Calculated properties

With DD-RSH-CAM, we obtain for the point defect Ru_Hf in hafnium(IV) oxide (Pca21, #29) (remark: not converged with the cell's size; less sure for a partly filled d or f shell; the carriers may be the host's own; a charge may not be stable) a (4+/3+) defect level above the top of the valence band of 0.50 eV and a (4+/3+) defect level below the bottom of the conduction band of 6.60 eV.

With HSE06, we obtain for V_O + 2 H near the a-Al2O3/a-InGaZn4O7 interface (6.4 Å deep in a-InGaZn4O7, measured from interface 1) (remark: one site in one model; not checked against measurements) an energy released on binding 2 free H atoms at constant charge +1 of 4.97 eV and an energy released on binding 2 free H atoms at constant charge 0 of 4.91 eV.

Calculations on an In atom (bonded to 6 O; 3.94 Å from the defect) at interstitial H (charge -1; as H on metal; nearest metals Zn at 1.7 Å, Zn at 1.7 Å, In at 2.7 Å, In at 3.0 Å and Zn at 3.0 Å) in amorphous indium-zinc oxide (1:5 In:Zn) with LAK on r2SCAN geometries (remark: such values missed their lab check, which had only other elements; a learned potential made the glass; usually not the lowest form at this charge) yield a C_Q (e²qQ/h) of ¹¹⁵In of 145 MHz.

Calculations on an adlayer of atomic Ni on Ni-terminated δ-Ni2Si(100) (axes b < a < c) (surface cell area 1.05 nm²) with rev-vdW-DF2 (remark: lies above a mixture of thinner and denser layers in rev-vdW-DF2) yield a Φ at 7.6 adsorbates per nm² of 4.82 eV, a mean Bader charge per adsorbate at 7.6 per nm² of -0.15 e, a Φ at 11.5 adsorbates per nm² of 4.88 eV, a mean Bader charge per adsorbate at 11.5 per nm² of -0.13 e, a Φ at 13.4 adsorbates per nm² of 4.96 eV and a mean Bader charge per adsorbate at 13.4 per nm² of -0.12 e.

Calculations on Ru(PF2)(PF3)2* → Ru(PF3)2* + PF2* on Ru(0001) with optB88-vdW//rev-vdW-DF2 (remark: this method puts whole depositions too far uphill) yield a ΔE_rxn (species adsorbed separately) of 0.30 eV.

Calculations on a Si dangling bond (backed by three O) (charge +1; 4.5 Å into the amorphous SiO2 from the interface; nearest its centre are Si at 0.0 Å, O at 1.6 Å and O at 1.6 Å) in a stack of SiO2/Si(111) stack with PBEsol on HSE06 geometries (remark: atoms' shifts narrowly missed their lab check; one small model of the interface) yield an initial-state contribution to the defect-induced Si 2p binding-energy shift of an atom 0.0 Å from the defect's center of 3.03 eV, an initial-state contribution to the defect-induced O 1s binding-energy shift ΔEB, averaged over 2 atoms 1.6 Å from the defect center (algebraically lower of 2 distinct shifts at that distance) of 2.33 eV, an initial-state O 1s core-level shift (CLS) in binding energy due to the defect for a single atom at 1.6 Å from its centre (higher in value of 2 inequivalent sites there) of 2.44 eV, an initial-state contribution to the defect-induced Si 2p binding-energy shift of an atom 2.8 Å from the defect's center of 1.31 eV, an initial-state Si 2p BE shift due to the defect for the atom with the lower of 2 distinct values 3.0 Å from its center of 1.11 eV and an initial-state Si 2p core-level shift (CLS) in binding energy due to the defect for a single atom at 3.0 Å from its centre (higher in value of 2 inequivalent sites there) of 1.24 eV.

With r2SCAN+rVV10, we obtain for H2S adsorbed on bare α-Al2O3(1-102) (coverage 0.82 per nm², intact) (remark: at best metastable, as a reacted form is lower in r2SCAN+rVV10) a min. d(S–Al), adsorbate S to surface Al of 2.49 Å and a maximum adsorption-induced S–H bond length change of 0.005 Å.

With r2SCAN+rVV10//rev-vdW-DF2, we obtain for the reaction HCOOH* → HCO* + OH* on Cu(111) (remark: not checked against measurements) a ΔE_rxn (species adsorbed separately) of 0.57 eV.